DFT results

Task: estimate the DFT (r2SCAN) result for Sr3Tl [P4/mmm].
Answer: bulk modulus B$_{0}$ 18 GPa

Task: estimate the DFT (PBEsol) result for La4SiO8 [C2/m].
Answer: electron band mass 0.63 mₑ

Task: estimate the DFT (r2SCAN) result for B19 VPt [Pmma].
Answer: average DOS within approximately ±0.2 eV of the Fermi level 0.969 states/eV per atom and average Fermi velocity 3.252 10⁵ m/s

Task: estimate the PET-MAD-S 1.6 (machine-learned potential) result for Hf2ScN [P63/mmc] (-1.5% biaxial strain in the (10-10) plane).
Answer: cell volume per atom 17.3 A^3/atom

Q: What does TM give for HfGe [No. 194]?
A: The enthalpy of formation is -0.55 eV per atom.

Task: estimate the DFT-LDA result for C$_{10}$H$_{4}$Br$_{2}$N$_{4}$S$_{4}$ [No. 14] (remark: doubtful: it includes the strain energy of another functional's geometry).
Answer: enthalpy of formation 0.10 eV per atom

Task: estimate the DFT (PBEsol) result for LuInSe2 [R-3m] (remark: without LO-TO splitting).
Answer: maximum zone-center phonon frequency (no LO-TO splitting) 165 1/cm

Task: estimate the hybrid DFT (HSE06) result for Pt$_{3}$Ni$_{4}$Cu [No. 139] (remark: doubtful: it includes the strain energy of another functional's geometry).
Answer: enthalpy of formation -0.19 eV per atom

Task: estimate the DFT (PBEsol) result for InGeP [P3m1] (+0.75% biaxial strain in the (0001) plane).
Answer: energy difference ΔE with respect to the unstrained lattice 1.059 meV per atom and average in-plane stress (tensile positive) 1.014 GPa

Task: estimate the DFT (PBEsol) result for Pb2HgSe2Te [Cm].
Answer: cell volume per atom 29.3 A^3/atom

Task: estimate the DFT (r2SCAN) result for Zn$_{6}$S$_{5}$Se [No. 160].
Answer: unit cell dimension a 3.842 Å, c 56.59 Å, calculated density 4.349 g/cm³ and average nearest-neighbour interatomic distance 2.342 Å

Q: What does DFT (PBEsol) give for monoclinic BaBiO$_{3}$ [No. 12] (-1.5% strain applied along the [001] axis)?
A: The average DOS within approximately ±0.2 eV of the Fermi level is 0.058 states/eV per atom, the energy difference ΔE with respect to the unstrained lattice is 1.737 meV per atom and the uniaxial stress (+ tensile, − compressive) is -2.249 GPa.

Task: estimate the DFT-LDA result for TaMo$_{2}$Se$_{2}$Te$_{4}$ [No. 156].
Answer: enthalpy of formation -0.46 eV per atom

Task: estimate the DFT (PBEsol) result for NbNO$_{5}$ [No. 129].
Answer: enthalpy of formation -1.23 eV per atom

Task: estimate the DFT (r2SCAN) result for ordered Ta$_{0.25}$Nb$_{0.75}$As$_{0.5}$P$_{0.5}$ [No. 8] ((001) plane strained biaxially by +0.75%).
Answer: longest P–neighbour distance in the first coordination sphere 2.570 Å and lattice strain Δd/d$_{0}$ of the (001) planes -0.652 %

Task: estimate the PET-OMat-S (machine-learned potential) result for Cr$_{3}$PtAu$_{4}$ [No. 10] (uniaxial strain ∥ [100]: +2.4%, transverse dimensions constant).
Answer: energy difference ΔE with respect to the unstrained lattice 6.223 meV per atom and uniaxial stress (+ tensile, − compressive) 4.740 GPa

Q: What does HSEsol give for Ni12In3Sn [P4/mmm]?
A: The magnetization M is 0.36 μ_B/atom.

Q: What does GW (G0W0@r2SCAN) give for Sr2Cu2ZrSe5 [C2/m] (+3% uniaxial strain along [010])?
A: The calculated band gap E$_{g}$ is 0.65 eV.

Task: estimate the DFT (PBEsol) result for ZnInGaSe$_{3}$Te [No. 1] (+2.4% strain applied along the [100] axis).
Answer: electron band mass 0.12 mₑ

Q: What does PBEsol+DMFT give for ordered W$_{0.5}$Mo$_{0.5}$Se$_{0.25}$Te$_{1.75}$ [No. 8] ((100) plane strained biaxially by +1%)?
A: The calculated band gap E$_{g}$ is 0.65 eV.

Task: estimate the DFT-LDA result for Y3O2 [R-3m] (remark: doubtful: it includes the strain energy of another functional's geometry).
Answer: enthalpy of formation -2.57 eV per atom

Q: What does PET-OMat-S+D3(BJ) (machine-learned potential) give for BiN2F5 [Immm] (+3% biaxial strain in the (100) plane)?
A: The energy difference ΔE with respect to the unstrained lattice is 1.511 meV per atom and the average in-plane stress (tensile positive) is 0.399 GPa.

Task: estimate the r2SCAN+D3(BJ) result for In5Ga3Se7S [P3m1] (+2.4% biaxial strain in the (0001) plane).
Answer: energy difference ΔE with respect to the unstrained lattice 8.869 meV per atom and average in-plane stress (tensile positive) 2.149 GPa

Q: What does PET-MAD-S 1.6 (machine-learned potential) give for RhSbS [No. 31]?
A: The cell volume per atom is 19.3 A^3/atom.